r2SCAN+rVV10 run on Mo(110) (clean surface), trimethylgallium adsorbed on a full inhibitor layer of (dimethylamino)trimethylsilane (bound by SiMe3(NMe2) → SiC5H14N* + ½ H2; 2.0 per nm²), less one molecule per cell,, surface cell area 1.54 nm² finished: closest approach of the molecule's Ga to any surface Mo atom = 2.71 Å, precursor Ga height above the top non-hydrogen atom of the undisturbed layer = -2.6 Å, Bader net charge of the adsorbate = -0.64 e